r²SCAN gives Ga3Cu2Zr2 in Cmcm, No. 63 a modulus of elasticity in shear of 76.6 GPa, an E-modulus of 192 GPa, a Poisson ratio of 0.25, a ρ_calc of 7.54 g/cm^3, a bulk modulus under hydrostatic loading of 130 GPa and a universal anisotropy index A^U of 0.33.
r²SCAN gives Pt2W in Cmcm, No. 63 a modulus of elasticity in shear of 102 GPa, an E-modulus of 276 GPa, a Poisson ratio of 0.35, a ρ_calc of 20.9 g/cm^3, a bulk modulus under hydrostatic loading of 314 GPa and a universal anisotropy index A^U of 3.8.
r²SCAN gives Zn6Cu2Ni in P-3m1, No. 164 a modulus of elasticity in shear of 41.9 GPa, an E-modulus of 113 GPa, a Poisson ratio of 0.35, a ρ_calc of 8.37 g/cm^3, a bulk modulus under hydrostatic loading of 125 GPa and a universal anisotropy index A^U of 8.6.
r²SCAN predicts that Zn17ZrCa in R3m, No. 160 has a modulus of elasticity in shear of 61.2 GPa, an E-modulus of 151 GPa, a Poisson ratio of 0.24, a ρ_calc of 7.15 g/cm^3, a bulk modulus under hydrostatic loading of 95.3 GPa and a universal anisotropy index A^U of 0.03.